- BiInTe₃ in R3m, #160: r²SCAN+rVV10 volume 36.6 Å³/atom